{"compound": "aqueous cleavage of the Hf-N bond of Hf(NH2)3-NHHf(NH2)3 (a cluster model of a nitrogen-rich nitride of Hf) by HCl", "system": "3 extra explicit H2O, [preassociated etchant] = 1 M, via initial coordination of the entering group to the metal", "method": "ωB97M-V/SMD//B3LYP-D4", "remark": "this method missed its lab check; no saddle was found, so a constrained structure stands in for it; includes the metal's uptake of water; the metal may hold too few waters; forms with a further bridge, which can be much lower, were left out", "electronic energy change from the isolated reactants to transition state 2 (Hf-N bond dissociation) [kJ/mol]": -504.0}
{"compound": "transition state for H penetration into the Cu(111) surface", "system": "most weakly bound H adatom at a coverage of 9.9 atoms/nm² (5 per cell), the rest remaining adsorbed, between its most stable surface site and its most stable subsurface site within 2.15 Å of the surface", "method": "rev-vdW-DF2", "remark": "the saddle leads to a state with another adatom moved", "perpendicular height of hydrogen measured from the outermost atoms of the clean surface [Å]": -0.07, "distance between H and the closest Cu atom [Å]": 1.56, "shortest distance from this hydrogen atom to another hydrogen atom of the layer [Å]": 2.14, "net charge on hydrogen (Bader partitioning) [e]": -0.24}
{"compound": "an isolated pair of neutral Ga and Tc atoms", "system": "lowest electronic state found", "method": "scalar-relativistic r2SCAN", "HOMO eigenvalue at an interatomic distance of 0.7 Å [eV]": -4.87, "HOMO eigenvalue at an interatomic distance of 0.8 Å [eV]": -4.94, "HOMO eigenvalue at an interatomic distance of 0.9 Å [eV]": -5.06, "HOMO eigenvalue at an interatomic distance of 1 Å [eV]": -5.19, "HOMO eigenvalue at an interatomic distance of 1.1 Å [eV]": -4.53, "HOMO eigenvalue at an interatomic distance of 1.2 Å [eV]": -3.97}
{"compound": "Ga substitutional at the S site of freestanding single-layer GaS", "method": "r2SCAN+rVV10", "most stable charge state for EF at midgap [e]": 0.00}